Computed values

Calculations on an O vacancy holding one H in amorphous InGaZnO4 (cooled at 270 K/ps) (charge 0, with H bonded to Zn at 1.75 Å, In at 1.88 Å, and 2.65 Å from the nearest O) with r2SCAN (remark: a learned potential made the glass) yield a Bader charge of H of -0.45 e.

Calculations on interstitial H in amorphous In-Ga-Zn oxide (In:Ga:Zn = 1:1:2) (charge 0, with H bonded to Zn at 1.70 Å, Ga at 1.96 Å, and 2.15 Å from the nearest O) with r2SCAN (remark: a learned potential made the glass) yield a Bader charge of H of -0.20 e.